Simulation summary

Calculations on polar orthorhombic (Pca21) HfO2 with Ba on 3.12% of the cation sites and compensating vacancies on 1.56% of the O sites ((001) film at -3% biaxial strain, one quasi-random Hf31BaO63 cell) with r2SCAN (remark: not checked against measurements) yield an a-axis length of 5.111 Å, a lattice parameter b of 4.882 Å and a unit-cell parameter c of 5.189 Å.

With LDA, we obtain for a (111)-stacked superlattice of SrO and BaO, both in the sodium chloride structure (alternating 1 and 1 cation layers, zero stress, space group R-3m, pseudocubic axes with a ≤ b ≤ c) (remark: not checked against measurements) a unit-cell dimension a of 5.254 Å, a b of 5.254 Å, a c-axis length of 5.254 Å, a V/Z of 36.25 Å3 and a largest departure of a unit-cell angle from 90° of 0.3 degrees.